DFT results

With PBEsol, we obtain for EuZn2As2 (europium zinc arsenide) [P-3m1] an electron phonon coupling lambda (carriers by spin, minority) of 0.031 and a transport electron phonon coupling (carriers by spin, minority) of 0.032.